Calculations on interstitial Ar (Ar_i) diffusion in WN (Pm-3m, no. 221) (resting state: Ar_N + kicked-out N, values at the highest TS for 3D diffusion, Ar coordination: 6 N + 5 W, off-lattice host N) with r²SCAN yield an Ar LVM energy (lowest of 3 modes, fixed host) of 36 meV, a second-lowest of the three local vibrational mode energies of Ar (host atoms fixed) of 46 meV and an energy of the highest of the three local vibrational modes of Ar in a frozen host lattice of 50 meV.
Calculations on interstitial Ar (Ar_i) diffusion in TaC (Fm-3m, no. 225) (kick-out configuration with Ar in place of C at the energy minimum, taken at the highest saddle for 3D migration, with 4 C and 4 Ta around Ar) with r²SCAN yield a lower local-mode energy ħω_⊥ of argon transverse to the path (frozen host) of 53 meV and a higher Ar vibrational frequency ħω normal to the jump path in a rigid host lattice of 53 meV.